Calculated properties

formula & symmetry & case & theory & remark & result \\
\hline
CH3CH2OH* + Br* → CH3CH2O* + HBr* on Mo(110) & - & - & RPBE//rev-vdW-DF2 & - & transition-state energy relative to the separately adsorbed reactants 1.45 eV \\
titanium mononitride & Fm-3m & chlorine atoms randomly occupying nitrogen lattice sites, 5.8 per 100 lattice sites, or 12% of the N sites & DFT-PBEsol & - & shortest Cl–Cl distance 2.70 angstrom; minimum Cl–N nearest-neighbor distance 2.79 angstrom; minimum Cl–Ti nearest-neighbor distance 2.23 angstrom; shortest N–N distance 2.85 angstrom; minimum N–Ti nearest-neighbor distance 1.88 angstrom; shortest Ti–Ti distance 2.52 angstrom \\
gaseous Ir(NMe2)3 & - & name: tris(dimethylamido)iridium & PBE0-D3(BJ)//ωB97X-D3(BJ) & not checked against measurements & vertical ionisation energy (VIE) 6.57 eV; adiabatic ionization potential 6.57 eV; electron affinity (adiabatic) -0.09 eV; vertical detachment energy of the anion 0.92 eV \\
bare (0001) face of ruthenium & - & reaction Hacac → C5H7O2* + H* (by C-H scission; Hacac = acetylacetone (enol)), 1.01 nm² cell, gas at 10 Pa & transition-state theory on optB88-vdW//r2SCAN+rVV10 & r2SCAN+rVV10 missed its lab check on sticking probabilities & log10 of the site-normalised net rate (s⁻¹) at 150 °C, parallel reactions not considered 4.4; log10 of the site-normalised net rate (s⁻¹) at 250 °C, parallel reactions not considered 4.4; log10 of the site-normalised net rate (s⁻¹) at 350 °C, parallel reactions not considered 4.3; log10 of the site-normalised net rate (s⁻¹) at 450 °C, parallel reactions not considered 4.3 \\